{"formula": "cubic sodium bromide (100) grown on cubic potassium iodide (110)", "xc": "r2SCAN+rVV10 with HSE06 band edges", "valence offset (film less substrate) [eV]": -0.694, "conduction offset (film less substrate) [eV]": -0.0679}